Calculated properties

Calculations on a reaction intermediate of TiI₄ + BH₃ → TiHI₃ + BH₂I (ligand exchange, gas phase) (singlet, with both the old and the new bonds) with PBE0-D3(BJ)//ωB97X-D3(BJ) (remark: not checked against measurements) yield a H$_{rel}$ (298 K, separated reactants as zero) of -88.9 kJ mol⁻¹.
Calculations on the initial uptake of tetrakis(dimethylamido)hafnium after the inhibitor benzotriazole (100 Pa; a full layer wherever it stays) on clean Cu(111) compared with amorphous SiO$_2$ with an OH density of 4.1 nm⁻² (at 10 Pa precursor) with transition-state theory on rev-vdW-DF2//r2SCAN+rVV10 (no better than guessing on published processes) (remark: this method missed its lab check on sticking probabilities; first steps on ideal surfaces, not a film's selectivity; one patch of a glass that a learned potential made; the slab has a lower form; this approach missed its lab check on selectivity; uptake on Cu(111) is rough; uptake on SiO2 may be too low) yield a log10 of the ratio of the uptake rate on Cu(111) to that on SiO$_2$ at 150 °C of -37.3, a log10 of the ratio of the uptake rate on Cu(111) to that on SiO$_2$ at 250 °C of -30.3 and a log10 of the ratio of the uptake rate on Cu(111) to that on SiO$_2$ at 350 °C of -25.5.